Simulation summary

r²SCAN+rVV10 run on AlN(0001), with OH on three in four of the top Al atoms and H2O on the rest, after adsorbing 6.0 HCl per nm², 1.00 nm² cell (remark: a rebuilt layer, which a real surface needn't reach; from a provisional projection; the polar slab has an unscreened field; the starting surface has a lower form) finished: mean Cl-Al ICOHP for added chlorine bonded to 1 Al = -6.34 eV, average covalent bond order ICOBI between Cl and Al for newly added Cl bonded to 1 Al = 0.72